At the HSE06 level, nitrogen incorporated in place of oxygen in a low-density amorphous InGaZnO₄ network (mass density 5.53 g/cm³) (site-averaged value) (remark: a learned potential made the glass; not checked against measurements, and a related check on crystals missed; the sites that gave a value needn't be typical) shows a reaction energy of filling the O vacancy (negative if favourable) (from ½N2, charge 0 when empty and -1 when filled, Fermi level at the conduction band minimum) of 0.54 eV and a reaction energy of filling the O vacancy (negative if favourable) (from ½N2, charge +2 when empty and -1 when filled, Fermi level at the conduction band minimum) of 0.16 eV.